Computed values

According to PBE+D3(BJ), Zr$_{2}$SeTe$_{3}$ (P3m1) has a near-Fermi-level density of states (DOS, window half-width ≈ 0.4 eV) of 0.469 states/eV per atom.
According to PBE+D3(BJ), a 2D form of Td-WTe$_{2}$ (2L) has an average nearest-neighbor distance of 2.742 Å, a geometric thickness (center to center of the outermost atoms) of 11.03 Å and an average interlayer distance d of 6.853 Å.
According to PBE, the Cu$_{2}$O (111) surface (Pn$\bar{3}$m) (7.5 Å thick film) has an average nearest-neighbor distance of 1.869 Å, a film thickness t from the outermost nuclear positions of 6.301 Å and a shortest interatomic distance of 1.850 Å.
At the LDA level, neutral V$_{\mathrm{Si}}$ (site 3 of 5) in SnSi$_{5}$C$_{6}$ (P3m1) (cell size N$_{atoms}$ = 48) shows a total spin magnetic moment of the cell of 0.000 μ_B and a largest single-site spin moment (m$_{max}$) of 0.000 μ_B.
According to RPBE, Ni$_{3}$PdGe$_{2}$Si$_{2}$ (Pm) has a formation energy of -0.32 eV/atom.
At the LDA level, Cd4SeS3 (P-43m) shows a bulk modulus B of 62 GPa.
At the PBE level, a (001) slab of MnP (approximately 9 Å thick) shows a net magnetization of 0.91 μ_B/atom.
At the PBEsol level, Hf4C3N (Pm-3m) shows a near-Fermi-level density of states (DOS, window half-width ≈ 0.4 eV) of 0.195 states/eV per atom.
At the PBEsol level, Zr substituting for Hf in HfTiO4 (I-4m2) (1 in 5) shows a theoretical largest gap near E$_{F}$ of 2.248 eV and a theoretical occupied-unoccupied gap of 2.248 eV. In the lab, HfTiO4 (orthorhombic, Pbcn) shows an optical gap of 3.42 eV (film, annealed, indirect allowed transition, XPS Hf:Ti 0.38:0.62, optical absorption).
At the LDA level, a 2D form of 4H-SnS$_{2}$ (P6$_{3}$mc) (thickness 1 layer) shows a CBM depth below vacuum of 5.53 eV. In experiments on SnS2 (P-3m1), the electron affinity is 4.2 eV.
According to WC, the CoAg (11$\bar{2}$0) surface (R$\bar{3}$m) (5.4 Å thick film) has a near-Fermi-level density of states (DOS, window half-width ≈ 0.2 eV) of 1.251 states/eV per atom, a spin polarization near the Fermi level of -73.26 % and a largest single-site spin moment (m$_{max}$) of 1.931 μ_B.
At the PBEsol level, Cu substituting for Hg in HgTe (F-43m) (1 in 16) shows a theoretical occupied-unoccupied gap of 0.000 eV.
At the PBEsol level, the SnGeSi$_{4}$ (010) surface (Imm2) (6.0 Å thick hydrogen-passivated film) shows a theoretical smallest direct gap of 1.006 eV.
According to LDA, the Sn$_{4}$GeS$_{3}$Te$_{2}$ (010) surface (R3m) (6.2 Å thick film) has an ionization potential of 4.79 eV.
At the PET-OMat-S (machine-learned potential) level, neutral V$_{\mathrm{B}}$ (site 1 of 2) in NbMoB$_{4}$ (Pmmm) (24-atom cell, μ$_{i}$ = μ$_{i}$(pure element)) shows an E$_{form}$ of 0.22 eV.
At the PBE level, palladosilicide (Pd$_{2}$Si) shows a near-Fermi-level density of states (DOS, window half-width ≈ 0.2 eV) of 0.215 states/eV per atom.